Calculations on a Zn atom (bonded to 5 O; to 4 O without the defect; 2.31 Å from the defect) at interstitial H (charge -1; as a hydroxyl; nearest metals Zn at 2.3 Å, Zn at 2.3 Å, Ga at 2.4 Å, Zn at 2.4 Å and Zn at 2.6 Å) in amorphous Ga-Zn oxide (Ga:Zn = 1:5) with LAK on r2SCAN geometries (remark: such values missed their lab check; a learned potential made the glass; it may ionize in a larger cell; metals trap two of the electrons, and in HSE06 such forms are almost never as stable as charge +1) yield an electric quadrupole interaction constant C_Q(⁶⁷Zn) of -20.7 MHz. Calculations on a Zn atom (with a share of the trapped electrons; neighbours O at 2.00, 2.02 and 2.09 Å; nearest metal In at 2.70 Å; 4.98 Å from the defect) at interstitial H (charge -1; as a hydroxyl; nearest metals Zn at 2.5 Å, Zn at 2.5 Å, In at 2.7 Å, Ga at 2.7 Å and Zn at 3.2 Å) in a-In–Ga–Zn–O with cation ratio In:Ga:Zn = 2:1:3 with LAK on r2SCAN geometries (remark: such values missed their lab check; a learned potential made the glass; it may ionize in a larger cell; metals trap two of the electrons, and in HSE06 such forms are almost never as stable as charge +1) yield an electric quadrupole interaction constant C_Q(⁶⁷Zn) of 9.7 MHz and an EFG asymmetry parameter η of 0.67. With HSE06 on r2SCAN geometries, we obtain for a Zn atom (bonded to 4 O; 3.62 Å from the defect) at an O vacancy (charge 0; the missing O was bonded to 1 In and 2 Zn; nearest metals Zn at 1.6 Å, Zn at 1.6 Å, In at 1.9 Å, Zn at 3.3 Å and Zn at 3.4 Å) in amorphous InZnO_x (In/Zn = 1/2) (remark: such values missed their lab check; a learned potential made the glass) an electric quadrupole interaction constant C_Q(⁶⁷Zn) of 16.6 MHz. With HSE06 on r2SCAN geometries, we obtain for a Zn atom (bonded to 4 O; 3.06 Å from the defect) at an O vacancy with one H 2.2 Å away (charge -1; as H on metal; the missing O was bonded to 1 Ga and 3 Zn; the metals nearest to the vacant site are Zn at 1.5 Å, Zn at 1.9 Å, Zn at 2.1 Å, Ga at 2.3 Å and Ga at 3.4 Å) in amorphous GaZnO_x (Ga/Zn = 1/1) (remark: such values missed their lab check; a learned potential made the glass; the structure isn't a minimum in HSE06; metals trap two of the electrons; the sign means little, as η is near 1) an electric quadrupole interaction constant C_Q(⁶⁷Zn) of 21.5 MHz. Calculations on a Zn atom (bonded to 4 O at 1.93 to 1.98 Å) in amorphous InZnO_x (In/Zn = 1/3) (pristine, quenched model 6) with r2SCAN with semicore states (remark: such values missed their lab check; a learned potential made the glass) yield an electric quadrupole interaction constant C_Q(⁶⁷Zn) of 15.2 MHz. With HSE06 on r2SCAN geometries, we obtain for a Zn atom (bonded to 4 O; 3.72 Å from the defect) at interstitial H (charge -1; as H on metal; nearest metals Zn at 2.0 Å, In at 2.0 Å, Zn at 2.0 Å, Zn at 2.3 Å and Zn at 3.1 Å) in amorphous InZnO_x (In/Zn = 2/1) (remark: such values missed their lab check; a learned potential made the glass; it may ionize in a larger cell; usually not the lowest form at this charge) an electric quadrupole interaction constant C_Q(⁶⁷Zn) of 21.0 MHz. With DFT-r2SCAN, we obtain for a Zn atom (bonded to 4 O; 3.31 Å from the defect) at an O vacancy holding one H (charge -1; as H on metal; the missing O was bonded to 1 In and 3 Zn; nearest metals Zn at 1.7 Å, Zn at 1.9 Å, In at 2.1 Å, Zn at 2.6 Å and Zn at 2.9 Å) in amorphous InZnO_x (In/Zn = 1/5) (remark: such values missed their lab check; a learned potential made the glass; it may ionize in a larger cell; metals trap two of the electrons, and in HSE06 such forms are almost never as stable as charge +1) an electric quadrupole interaction constant C_Q(⁶⁷Zn) of -13.8 MHz and an EFG asymmetry parameter η of 0.13. Calculations on a Zn atom (bonded to 4 O at 1.94 to 2.06 Å) in a-In–Ga–Zn–O with cation ratio In:Ga:Zn = 1:4:1 (pristine, quenched model 7) with LAK on r2SCAN geometries (remark: such values missed their lab check; a learned potential made the glass) yield an electric quadrupole interaction constant C_Q(⁶⁷Zn) of -22.6 MHz.